interstitial Cu at the Σ5 (001) twist grain boundary in diamond-cubic Si, most stable interstitial site, charge +1, one solute atom per 1.48 nm² | r2SCAN (remark: not checked against measurements; no finite-size charge correction) | solute trapping energy relative to an interstitial site in bulk Si, negative if trapped -0.62 eV